compound & space group & system & functional & remark & result & experimental value \\
\hline
In2Ba4Te2S5 & P4/mbm, no. 127 & - & HSE06 & - & theoretical band-gap energy 2.92 eV & - \\
SnTi2CaO6 & Pmn2_1, no. 31 & - & HSE06 & - & magnetic moment 0.00 Bohr magnetons per atom & - \\
Bi4B6O15 & C2/c & - & r²SCAN+rVV10 & - & bulk modulus B 144 GPa & - \\
Ca3ZnO & Imma & - & r²SCAN+rVV10 & - & mean atomic volume 21.9 A^3/atom & - \\
RuGdCa2O6 & C2/m, no. 12 & (1 1 1)-oriented surface & band alignment (HSE06, as a correction to r²SCAN+rVV10) & about 1.1 eV more on a face of like energy & ΔE_c relative to InP (HSE06, most stable surface) 0.43 eV & - \\
ZrSeS & P3m1, no. 156 & - & r²SCAN+D4 & - & energy of exfoliation 13.9 meV Å⁻²; ionisation energy of a free-standing layer 6.216 eV; isolated-layer net areal moment density m/A 0 μB per nm²; theoretical offset of the lowest direct gap above the band gap E_g in a free-standing single layer 0.50 eV; theoretical bandgap difference ΔE_g (isolated layer minus bulk crystal) 0.13 eV & - \\
Y4C5 & Pbam, no. 55 & (1 1 0)-oriented surface & RPBE & - & DFT-RPBE adsorption energy E_ads of O -2.88 eV & - \\
Gd4SiS3 & I4/mmm, no. 139 & (1 0 0)-oriented surface & r2SCAN & - & workfunction 2.78 eV & - \\
Cd4Cu7Ge & P-1, no. 2 & - & r2SCAN & - & formation energy per atom 0.10 eV per atom & - \\
wurtzite lithium chloride & - & (20-21)-oriented surface & r²SCAN+rVV10 & - & surface formation energy 0.42 J/m2 & - \\
TaNb6Sb & Pm-3 & (210) surface & PBEsol & - & workfunction 3.94 eV & - \\
Al15GaIr24La8 & Cmm2, no. 35 & - & r2SCAN & - & magnetic moment 0.00 Bohr magnetons per atom & - \\
BiSbS3 & Pnma, no. 62 & (1 0 0)-oriented surface & r²SCAN+rVV10 & - & ionisation energy 5.61 eV & - \\
MnLa2BaO5 & P4/mbm, no. 127 & - & r2SCAN & - & mean atomic volume 15.3 A^3/atom & - \\
Sr2LaGa11O20 & Cm & - & r²SCAN+rVV10 & - & electron band mass 0.35 m_e & - \\
SrNiIn4 & Cmcm & - & r²SCAN+rVV10 & - & modulus of elasticity in shear 33 GPa; elastic modulus (E) 85 GPa & - \\
ZrLa2Se5 & Pnma, no. 62 & - & DD-RSH-CAM with spin-orbit coupling & - & theoretical band-gap energy 1.34 eV & - \\
Bi2Ca2Ba2S & I4/mmm, no. 139 & - & HSE06 & - & theoretical band-gap energy 0.99 eV & - \\
Ag3SbO4 & P4_122, no. 91 & - & r²SCAN, harmonic & - & lowest optical phonon frequency ω_opt(Γ) in r2SCAN (< 0 if imaginary) -23 cm⁻¹; ω_max(Γ) (r2SCAN, no LO-TO splitting) 632 cm⁻¹; lowest r2SCAN vibrational frequency among modes that double the unit cell (negative for an imaginary mode) -18 cm⁻¹; largest imaginary phonon frequency (r2SCAN, given as negative, 0 if none) -23 cm⁻¹; maximum phonon wavenumber at the r2SCAN level 635 cm⁻¹ & - \\
InPS4 & I-4, no. 82 & - & r2SCAN & - & crystallographic density D_x 3.04 g/cm3; energy above the convex hull of competing phases -7 meV/atom; cohesive energy 3.41 eV per atom & density 3.177 g/cm³ (tetragonal, calculated from X-ray cell) \\
BaNd2S4 & I-42d & (110) surface & r²SCAN+rVV10 & - & surface formation energy 0.88 J/m2 & - \\
RuCdTe4 & P2/m, no. 10 & - & r2SCAN & - & magnetic moment 0.00 Bohr magnetons per atom & - \\
U3TlO9 & P6/mmm, no. 191 & - & r2SCAN & - & mean atomic volume 17.8 A^3/atom & - \\
Ga2Ca2GeO7 & P2_1, no. 4 & (1 0 -1)-oriented surface & r²SCAN+rVV10 & - & surface formation energy 1.19 J/m2 & - \\